First-principles data

Task: estimate the DFT (r2SCAN) result for ZrNb4Ru5 in P4/mmm.
Answer: minimum Nb–Ru interatomic distance 2.73 angstrom and minimum Zr–Ru interatomic distance 2.81 angstrom